DFT results

Compound; Space group; Functional; Result
Fe4Rh4Pd5; I4/m, No. 87; r²SCAN; "V_zz(Fe) -2.32 ×10²¹ V/m²; (V_xx − V_yy)/V_zz at the Fe site 0.13; V_zz(Rh) 2.31 ×10²¹ V/m²; (V_xx − V_yy)/V_zz at the Rh site 0.02"
Rb3Ba2NpTe6; C2/m, No. 12; r2SCAN+rVV10; E(VB) − E(VB−1) in the spin channel of the valence-band maximum 0.00 eV
Zn3MnTe4; P-43m; r2SCAN+rVV10; E(VB) − E(VB−1) in the spin channel of the valence-band maximum 0.00 eV
Na2ZrGeTe4; P2/m, No. 10; r2SCAN+rVV10; "electron effective mass along b 0.19 m₀; electron effective mass along [101] 0.81 m₀; m_e* at 2° from [10−1] 13 m₀"